1. alpha-silicon nitride, Pd_Si, substitutional on Wyckoff letter c (multiplicity 6), nitrogen coordination number 4, mean neighbour distance 1.74 Å: DFT-HSE06 d_min(Pd–N), q = -2 2.04 Å, magnitude of the Pd displacement from its lattice site for defect charge -2 0.29 Å, d_min(Pd–N), q = -3 2.02 Å, magnitude of the Pd displacement from its lattice site for defect charge -3 0.51 Å, d_min(Pd–N), q = -4 2.06 Å, magnitude of the Pd displacement from its lattice site for defect charge -4 0.69 Å